Simulation summary

Q: What does r²SCAN give for tetragonal IrCoYSi2 (I-4m2)?
A: The absorption of a small sphere in water (400 to 700 nm) is 18 μm²/μm³ and the absorption of a small sphere in water (700 to 1350 nm) is 5.7 μm²/μm³.